1. ScAg3C in Pm-3m: PET-OMat-S (machine-learned potential) compression modulus 98 GPa
2. GaAl2Sb2As in Imm2: GGA-PBE lowest optical-branch frequency at the BZ center (negative for an imaginary mode) 64.55 1/cm
3. GeTiO3 in P4mm: GGA-PBEsol lowest optical-branch frequency at the BZ center (negative for an imaginary mode) -112.5 1/cm, one-third of the trace of the high-frequency dielectric tensor 6.376, static refractive index n(0) averaged over directions 2.525, double refraction (n_e − n_o) -0.028
4. CsCl-type MgPd: GGA-PBEsol (remark: without LO-TO splitting) ω_max(Γ) 248 1/cm